| Crystal | Space group | Functional | Formation energy per atom [eV per atom] |
|---|---|---|---|
| Li8SnB | No. 166 | GGA-PBE | -0.11 |
| LiMnSb | P4/nmm | r²SCAN+rVV10 | -0.50 |